{"compound": "amorphous Al2O3 with 7.2 OH per nm²", "system": "reaction O-H* + Mo(PhEt)2 → O-Mo(PhEt)(PhEt·H)* (Mo(PhEt)2 = bis(ethylbenzene)molybdenum) at a full inhibitor layer of ethanol (bound by EtOH + OH* → C2H5O* + H2O; 5.4 per nm²), 1.11 nm² cell, gas at 10 Pa", "method": "transition-state theory on HSE06-D3(BJ)//r2SCAN+rVV10", "remark": "not checked against measurements; a spectator ligand has slipped on or left its metal; crowded by its periodic images; from a constrained structure, not a true saddle; one patch of a glass that a learned potential made; the product can fall back, so it assumes a further step that takes 1 s; the slab has a lower form; with estimated vibrations", "log₁₀ of the net reaction rate per surface site (s⁻¹) at 150 °C, side reactions ignored": -50.9, "log₁₀ of the net reaction rate per surface site (s⁻¹) at 250 °C, side reactions ignored": -44.3, "log₁₀ of the net reaction rate per surface site (s⁻¹) at 350 °C, side reactions ignored": -39.8}